Computed values

HSE06 (relaxed in HSE06) run on O-site Cl in amorphous Ga-Zn mixed oxide ([Ga]:[Zn] = 5:1) (remark: a learned potential made the glass; not checked against measurements) finished: standard deviation over sites of the reaction energy of filling the O vacancy (from ½Cl2, charge 0 when empty and +1 when filled, Fermi level at the conduction band minimum) = 0.67 eV
hybrid DFT (HSE06) run on F_O in a-InGaZnO4 (remark: a learned potential made the glass; not checked against measurements) finished: standard deviation over sites of the reaction energy of filling the O vacancy (from ½F2, charge +2 when empty and +1 when filled, Fermi level at the conduction band minimum) = 0.41 eV